{"formula": "B19′ PdTi", "case": "(0 1 0)-oriented surface, 11.3 Å thin film", "xc": "PET-OMat-S (machine-learned potential)", "remark": "doubtful", "specific surface energy [J m⁻²]": 1.6}
{"formula": "Bi2Se2Te", "sg": "Immm", "case": "(010) surface, 8.7 Å film", "xc": "optB88-vdW", "remark": "doubtful: it includes the strain energy of another functional's geometry", "specific surface energy [J m⁻²]": 0.3}
{"formula": "IrSiSr", "sg": "P2₁3", "case": "(0 0 1)-oriented surface, 6.4 Å thin film", "xc": "DFT (r2SCAN)", "specific surface energy [J m⁻²]": 1.2}
{"formula": "Al₂Ga₅Zn₄", "sg": "C2/m", "case": "(1 0 0)-oriented surface, 10.4 Å thin film", "xc": "DFT (PBEsol)", "specific surface energy [J m⁻²]": 0.6}
{"formula": "Cs₃FH₂", "sg": "Immm", "case": "(0 0 1)-oriented surface, 6.5 Å thin film", "xc": "DFT (PBEsol)", "specific surface energy [J m⁻²]": 0.2}
{"formula": "CoNi₂Pt₂Si₄", "sg": "P3m1", "case": "(112̄0)-oriented surface, 7.8 Å thin film", "xc": "hybrid DFT (HSE06)", "remark": "doubtful: it includes the strain energy of another functional's geometry", "specific surface energy [J m⁻²]": 1.6}
{"formula": "Hf₂O₆Ti", "sg": "P4₂/mnm", "case": "(0 0 1)-oriented surface, 18.7 Å thin film", "xc": "hybrid DFT (HSE06)", "specific surface energy [J m⁻²]": 2.1}
{"formula": "iridium monoboride", "sg": "Cmcm", "case": "(1 0 0)-oriented surface, 10.1 Å thin film", "xc": "r2SCAN+SOC", "specific surface energy [J m⁻²]": 2.5}
{"formula": "Ta₃W₅", "sg": "P4/mmm", "case": "(1 1 0)-oriented surface, 11.3 Å thin film", "xc": "hybrid DFT (HSE06)", "remark": "doubtful: it includes the strain energy of another functional's geometry", "specific surface energy [J m⁻²]": 3.4}
{"formula": "Ag2HgSiS3Te", "sg": "Cm", "case": "(010) surface, 7.9 Å film", "xc": "DFT (PBEsol)", "specific surface energy [J m⁻²]": 0.3}
{"formula": "Ni4Zn", "sg": "I4/m", "case": "(110) surface, 11.8 Å film", "xc": "optPBE-vdW", "remark": "doubtful: it includes the strain energy of another functional's geometry", "specific surface energy [J m⁻²]": 2.4}
{"formula": "InMg₂PtSr", "sg": "I4mm", "case": "(1 0 0)-oriented surface, 10.9 Å thin film", "xc": "r2SCAN+SOC", "remark": "doubtful: it includes the strain energy of another functional's geometry", "specific surface energy [J m⁻²]": 0.8}